First-principles data

compound, space group, functional, result
InGaNSb, "Pm, monoclinic", PBEsol, energy of formation 0.04 eV/atom
LuSbCl6, "C2, monoclinic", PBEsol+D3(BJ), hole mass (harmonic mean over directions) 1.542 m_e
Li3Lu2ScPt3Si3, "Imm2, orthorhombic", PET-OMAD-S (machine-learned potential), lowest optical phonon at the zone centre (negative if imaginary) 45.69 cm⁻¹
Na3Sr3AsSb2, "P-62m, hexagonal", r2SCAN, mean electron mass 0.17 m_e